Ti2TaAlC2 [P6_3/mmc], -3.6% biaxial strain in the (0001) plane by DFT (r2SCAN) → mean density of states in a window of roughly ±0.4 eV centred on EF 0.327 states/eV per atom
SnHgZnO3 [Cm], at 8 GPa by RPBE → calculated band gap Eg 0.0 eV